Computed values

* amorphous indium gallium zinc oxide with an atomic ratio of In:Ga:Zn = 5:1:6, O atom (bonded to 1 In and 3 Zn; 2.73 Å from the defect) at interstitial H (charge -1; as H on metal; nearest metals Zn at 1.7 Å, In at 1.9 Å, Zn at 2.2 Å, Zn at 3.3 Å and Zn at 3.3 Å): LAK on r2SCAN geometries (remark: such values missed their lab check; a learned potential made the glass; usually not the lowest form at this charge) oxygen-17 quadrupolar coupling C_Q -2.05 MHz
* bare Ta(110), ordered monolayer of the carboxylic acid C9H18O2 (R-COOH → RCOO* + ½ H2, R = octyl): rev-vdW-DF2 (remark: not checked against measurements; a small difference, which magnifies errors; at one density or more, a carboxylate has bent over, and binds through its carbon too) energy change per molecule added on taking the packing density from 4.35 to 5.21 per nm² (negative if energy is released) -2.7 eV
* ruthenium (P6_3/mmc, #194), Nb randomly substituted for Ru, c = 6.2/100 per lattice site, no phonons, direction-averaged: LDA + Kubo-Greenwood on PBEsol geometries ρ_res 15.9 uOhm cm, ratio of residual resistivity ρ_0 to defect content 2.5 μΩ cm per % of sites
* substitutional Sc on the W site in freestanding 2H-WS2 monolayer: HSE06 (remark: the spin is unsure; may be a broken-symmetry spin state; such sites, shapes and spins missed their lab check) total magnetic moment (spin only) in charge state +1 0.0 Bohr magnetons
* m-hafnium oxide, lanthanum dopant on a hafnium site complexed with a zirconium dopant on a hafnium site, charge 0, spin 1/2, about C1 symmetry, nucleus: Hf with 7 O at 2.02 to 2.46 Å, 2.04 Å from the atom with the most spin: HSE06 net unpaired spin inside the atomic Voronoi polyhedron -0.014 electrons, spin-up minus spin-down s occupation in the atom's PAW sphere -0.001 electrons, l = 1 component of the spin population in the atom's PAW sphere -0.001 electrons, d-orbital spin population in the atom's PAW sphere -0.014 electrons
* monoclinic gallium oxide, aluminum interstitial, defect charge of +3: r2SCAN distance from Al to each of its 5th through 6th closest O neighbors 2.15 Å, k_stretch(Al–O) for the 5th–6th nearest O -2.1 eV/Å², distance between Al and its nearest Ga neighbour 2.50 Å, radial force constant of the shortest Al–Ga pair 8.0 eV/Å²
* bare wurtzite ZnO(10-10), band of the Mo-O stretch of O bonded to Mo (one mode per cell) at the reacting site after the step MoO2Cl2 → MoO2Cl* + Cl*, 1.3 nm² cell: PBEsol (remark: the product may have lower forms) average length of the stretching bonds 1.670 Å
* amorphous In-Ga-Zn oxide (In:Ga:Zn = 3:1:1), O atom (bonded to 1 In and 2 Zn; 2.95 Å from the defect) at an O vacancy with one H 2.7 Å away (charge -1; as H on metal; the missing O was bonded to 2 In and 1 Ga; the metals nearest to the vacant site are In at 1.5 Å, Ga at 1.7 Å, In at 2.9 Å, Zn at 3.2 Å and In at 3.3 Å): HSE06 on r2SCAN geometries (remark: such values missed their lab check; a learned potential made the glass; metals trap two of the electrons, and in HSE06 such forms are almost never as stable as charge +1; includes a lasting rearrangement of the glass) oxygen-17 quadrupolar coupling C_Q 5.70 MHz
* one Rh adatom at the A step of Pd(111), the step with a square microfacet: RPBE (remark: the adatom is metastable, as it's lower once it enters or rearranges the surface; the slab's magnetism may be an artefact) E_step − E_terrace (adatom at the lower step edge) -0.918 eV
* wurtzite GaN with Sr on 12.5% of the cation sites and Hf on 12.5% of the cation sites, stress-free, one quasi-random Ga36Sr6Hf6N48 cell: r2SCAN+rVV10 mean interatomic distance from Sr to its bonded neighbors 2.405 Å
* gallium phosphide, cadmium dopant on a gallium site complexed with the hydrogen interstitial, charge 0, atom: P with 1 H at 1.40 Å and 3 Ga at 2.36 Å, 1.4 Å from the defect: HSE06 ΔSCF on r2SCAN geometries (remark: such values missed their lab check, which had only other elements; one k-point can split like atoms by about 0.3 eV) P 2p core-level shift relative to the perfect crystal 0.63 eV
* gas-phase protolysis Ti(N(CH3)2)3Cp + N2H4 → Ti(N(CH3)2)2(NH2NH)Cp + HN(CH3)2: ωB97X-D3(BJ) new Ti–N bond length in the first product 1.95 Å, Ti-N Mayer BO (bond formed, product 1) 1.37, Ti Hirshfeld charge (first product) 0.40 e, interatomic distance R(H-N) of the newly created bond in the second product 1.01 Å, Mayer bond index for the H-N bond formed in the second product 0.98
* silicon (Fd-3m, #227), Se substituting for Si at the Lomer dislocation, Burgers vector 1/2⟨110⟩, line along ⟨110⟩, glide plane (001), core structure: 5/7 ring, one defect per 15.4 Å of line: dielectric-dependent r2SCAN hybrid on r2SCAN geometries (remark: the same calculation in r2SCAN missed its lab check; may be much too strong, as the cell's other dislocations add to the shear; the crystal between the cell's cores is strongly sheared) defect–dislocation binding energy for q = +1, positive for attraction 0.94 eV
* aluminum nitride, germanium dopant on an aluminum site complexed with a missing nitrogen atom, charge -3, spin 1/2, about Cs symmetry, nucleus: Ge with 3 Al at 2.34 to 2.37 Å, part of the defect and with the most spin: r2SCAN on HSE06 geometries (remark: the isotropic part lacks core polarization) ⁷³Ge isotropic HF parameter a -359 MHz, b(⁷³Ge) (hyperfine tensor with A∥ = a + 2b) -15.2 MHz
* rutile tin dioxide (P4_2/mnm, #136), gallium dopant on a tin site complexed with an antimony dopant on a tin site, charge +1, spin 1/2, about Cs symmetry, nucleus: O with 1 Ga at 1.99 Å and 2 Sn at 2.07 Å, 2.8 Å from the atom with the most spin, mean of 2 alike: PBEsol on HSE06 geometries isotropic ¹⁷O HFCC -1.94 MHz, anisotropic ¹⁷O hyperfine coupling constant b (A∥ = a + 2b) -8.66 MHz, e²qQ/h for ¹⁷O 5.71 MHz, net unpaired spin inside the atomic Voronoi polyhedron 0.056 electrons
* surface reaction CHNH_ads → CH_ads + NH_ads at the Al/Ru-terminated (110) surface of RuAl: r2SCAN+rVV10//rev-vdW-DF2 (remark: not checked against measurements; the slab's lower magnetic state isn't used) ΔE_rxn (species adsorbed separately) -0.71 eV